Simulation summary

* intermetallic HfMo3 (space group P4/mmm, no. 123): DFT (PBEsol) density of electronic states g(E) within roughly 0.2 eV on either side of the Fermi level 0.710 states/eV per atom, Fermi velocity averaged over the Fermi surface 6.299 10⁵ m/s, modulus of rigidity (Hill average) 84.12 GPa, Hill-averaged Young's modulus 224.5 GPa, elastic stiffness coefficient c11 331.9 GPa, elastic stiffness coefficient c12 202.5 GPa